DFT results

formula, case, theory, remark, result
amorphous Si3N4 with surface densities of 4.3 NH2 and 4.3 NH per nm², "reaction [C6H5S]* + MoCl5 → Cl* + [C6H5S]MoCl4 at a full inhibitor layer of benzenethiol (bound by PhSH + NH2* → C6H5S* + NH3; 3.4 per nm²), 1.16 nm² cell, gas at 10 Pa", transition-state theory on HSE06-D3(BJ)//r2SCAN+rVV10, not checked against measurements; its edge-sharing tetrahedra may be unusually reactive; one patch of a glass that a learned potential made; the slab has a lower form; with estimated vibrations, log10 of the rate constant of desorption of the gaseous product in s⁻¹ (400 °C) 12.6
amorphous SiO2 with 4.1 OH/nm², "reaction [C5H9O2]* + MoCl5 → Cl* + [C5H9O2]MoCl4 at a full inhibitor layer of pivalic acid (bound by tBuCOOH + OH* → C5H9O2* + H2O; 2.8 per nm²), 1.45 nm² cell, gas at 10 Pa", transition-state theory on optB88-vdW//r2SCAN+rVV10, not checked against measurements; one patch of a glass that a learned potential made; the slab has a lower form; with estimated vibrations, log10 of the rate constant of desorption of the gaseous product in s⁻¹ (400 °C) 12.5
amorphous Al2O3 with 7.2 OH/nm², "reaction O-H* + GaMe3 → O-GaMe2* + CH4 (GaMe3 = trimethylgallium) at a full inhibitor layer of (dimethylamino)trimethylsilane (bound by SiMe3(NMe2) + H* → SiC3H9* + C2H7N; 2.7 per nm²), less one molecule per cell,, 1.11 nm² cell, gas at 10 Pa", transition-state theory on r2SCAN+rVV10, not checked against measurements; one patch of a glass that a learned potential made; the slab has a lower form; with estimated vibrations, log10 of the rate constant of desorption of the gaseous product in s⁻¹ (250 °C) 11.1; log10 of the reaction probability per collision (250 °C) 0.0